Compound & Symmetry & System & Functional & Calculated E$_{g}$ [eV] \\
\hline
LiCrBr$_{4}$ & P2/m & 2D form, 2 layers & HISS & 2.91 \\